Calculated properties

* GaAs, Cr replacing Ga (Cr$_\text{Ga}$), charge 0, spin 3/2, about C3v symmetry, nucleus: As with 4 Ga at 2.45 Å, 6.14 Å from the atom with the most spin, mean of 3 alike: HSE06 (remark: the isotropic part lacks core polarization; in a test radical the isotropic part was over 25% off the all-electron value) ⁷⁵As isotropic hyperfine coupling constant a$_{iso}$ 7.16 MHz, b(⁷⁵As) (anisotropic hf term, A∥ = a + 2b) 0.27 MHz